DFT results

With r2SCAN, we obtain for a (1 0 1)-oriented surface of MnFe₂F₈ [I-42m] (t_film = 8.7 Å) (remark: not the ground state) a surface energy γ of 0.56 J/m2. With TM, we obtain for a (11-20)-oriented surface of CaAg₂S₂ [P-3m1] (t_film = 8.3 Å) (remark: doubtful: it includes the strain energy of another functional's geometry) a surface energy γ of 0.76 J/m2. Calculations on a (11-20)-oriented surface of LaIrZn [P-6m2] (t_film = 8.6 Å) with GAM yield a surface energy γ of 0.85 J/m2. Calculations on the (110) surface of MgNb2Rh3 [P4/mmm] (4.1 Å film) with r2SCAN yield a surface energy γ of 1.96 J/m2. With rev-vdW-DF2, we obtain for the (10-10) surface of BaAu5 [P6/mmm] (4.0 Å film) (remark: doubtful: it includes the strain energy of another functional's geometry) a surface energy γ of 1.10 J/m2. Calculations on a (1 1 0)-oriented surface of HfPdNi [I4mm] (t_film = 4.6 Å) with r2SCAN yield a surface energy γ of 1.65 J/m2. With SevenNet-0 (machine-learned potential), we obtain for a (0 1 0)-oriented surface of Ba₂Bi₂O₂Te₃ [C2/m] (t_film = 8.7 Å) a surface energy γ of 0.29 J/m2. Calculations on a (1 0 1)-oriented surface of Zr₂Ta₂Rh [I4/mmm] (t_film = 13.0 Å) with HSE06 (remark: doubtful: it includes the strain energy of another functional's geometry) yield a surface energy γ of 2.29 J/m2.